First-principles data

Ga3AlN2P2 [P3m1], S substituting for N (next to 3 Al and 1 Ga), 1 in 8 by PBE+D3(BJ) (remark: doubtful: it includes the strain energy of another functional's geometry) → energy of substitution -0.6 eV
manganese pyrovanadate (Mn₂V₂O₇) [C2/m], (110) surface, 15.0 Å film by PBE+U → maximum site-projected spin moment 4.544 Bohr magnetons
Rb₂BiAsO₆ [Fm3̄m] by MACE-MPA-0 (machine-learned potential) → shear sound speed (polycrystalline) 2.725 km s⁻¹, Debye characteristic temperature from elastic data 360.7 K
AuCuSn₂(112̄0) slab [P312], 7.3 Å film by DFT-LDA (remark: doubtful: it includes the strain energy of another functional's geometry) → surface energy 0.9 J/m^2
layered hexagonal aluminum nitride(0001) slab, 14.6 Å film by GGA-PBE → surface energy 0.8 J/m^2
SnPb₂S₃(110) slab [I4/mmm], 11.9 Å film by r²SCAN → E_vac − E_VBM 4.5 eV
rubidium iron molybdate (RbFeMo₂O₈) [P3̄m1], (101̄0) surface, 9.7 Å film by PBEsol+U → net magnetic moment μ 0.4 μB/atom
SnSi₂Ge₃ [Cmc2₁] by r²SCAN → formation enthalpy 0.0 eV per atom
BiSbTe₂Se [R3m] by DFT-LDA → bulk modulus B_0 45 GPa
Pd₂GeSi(100) slab [P2₁], 14.8 Å film by GGA-PBEsol → surface energy 0.8 J/m^2
ZrWN₂(112̄0) slab [P6̄m2], 3.6 Å film by BLYP → electronic density of states near the Fermi level (within about 0.2 eV) 0.519 states/eV per atom
W₃MoS₆Se₂ [Cm], two-dimensional structure, 2 layers by PBE+D3(BJ) → cleaving energy 0.6 J/m^2
Cs2AgSbI6 [P4/mmm] by GGA-PBEsol → atomic volume 42 Å3/atom
zinc-blende cadmium selenide(110) slab, 6.4 Å film by HSE → electron affinity 3.8 eV; vs observed: CdSe (wurtzite, P63mc): electron affinity = 4.95 eV (300 K)
In₄Al₂P₃Sb₃ [P3m1], neutral vacancy on the Sb sublattice (next to 3 Al and 1 In), 36-atom cell, from the pure elements by SevenNet-0 (machine-learned potential) → E_f 2.3 eV
1T-titanium diselenide, In substituting for Ti, 1 in 9 by optB88-vdW (remark: doubtful: it includes the strain energy of another functional's geometry) → energy of substitution 3.0 eV
Cr3S4 [C2/m] by GGA-PBE (remark: not the ground state; doubtful: it includes the strain energy of another functional's geometry) → formation enthalpy -0.7 eV per atom; vs observed: formation enthalpy = -599.2 kJ/mol (brezinaite, 298.15 K)
delafossite LaCuO2 [R-3m], (11-20) surface, 5.7 Å film by GGA-PBEsol → surface energy 0.8 J/m^2
NaH [Fm-3m], (001) surface, 7.2 Å film by HSE06@PBE → calculated bandgap 4.1 eV
germanium dioxide (GeO₂) [I4₁/amd] by GGA-PBEsol → calculated bandgap 2.9 eV; vs observed: GeO2 (rutile, P42/mnm): band gap = 4.68 eV
rock-salt lead selenide(001) slab [Fm3̄m], 12.4 Å film by r²SCAN → E_vac − E_VBM 4.6 eV
In₃As₂Sb [P3m1] by GGA-PBEsol → a 4.409 Å, c-axis length 10.81 Å
CeLaTe6 [Amm2], sheet, 1 layer by PBE+D3 → vacuum work function 4.8 eV
HgGaAlO₄(112̄0) slab [R3m], 4.7 Å film by MACE-MPA-0 (machine-learned potential) → surface energy 0.1 J/m^2
vacancy-ordered double perovskite cesium tellurium chloride(111) slab, 12.5 Å film by r²SCAN → E_vac − E_VBM 6.3 eV
In2GaSb3 [Imm2] by MACE-MPA-0 (machine-learned potential) → bulk modulus B_0 44 GPa
CdHgSe₂ [P3m1], neutral vacancy on the Se sublattice (next to 3 Cd and 1 Hg), 36-atom cell by HSE → calculated largest eigenvalue gap in the neighborhood of the Fermi level 1.034 eV, calculated energy separation between the highest filled and lowest empty states 1.034 eV
CoMoS2Se2 [Cm] by DFT-LDA → atomic volume 17 Å3/atom
In4AlP4Sb [Cm] by MACE-MPA-0 (machine-learned potential) → modulus of rigidity (Hill average) 27.90 GPa, modulus of elasticity (Hill average) 73.31 GPa
BeZn₂S₂Se(112̄0) slab [P3m1], 7.5 Å film by r²SCAN → mean NN distance 2.198 Å, height difference between the highest and lowest nuclei in the film 6.376 Å, shortest interatomic distance d_min 2.057 Å
Nb₂VCN₂(001) slab [I4/mmm], 20.0 Å film by r²SCAN → calculated bandgap 0.0 eV
NiAs-type NiBi [P63/mmc], (11-20) surface, 8.2 Å film by r²SCAN → electronic density of states near the Fermi level (within about 0.4 eV) 0.641 states/eV per atom